First-principles data

| crystal | system | functional | remark | thermochemical threshold energy at 0 K [eV] |
|---|---|---|---|---|
| CHBrI + I⁻ channel of DEA to gaseous CHBrI<sub>2</sub> | - | ωB97M-V//ωB97X-D3(BJ) | not checked against measurements | -1.07 |
| F⁻ + CF<sub>2</sub>C⁺ ion-pair channel of gas-phase C<sub>2</sub>F<sub>3</sub> under electron impact | parent molecule: trifluorovinyl radical | PBE0-D3(BJ)//ωB97X-D3(BJ) | not checked against measurements | 12.21 |